First-principles data

At the HSE06 level, CuCdAlTe3 (Cc) shows a calculated band-gap energy of 1.5 eV.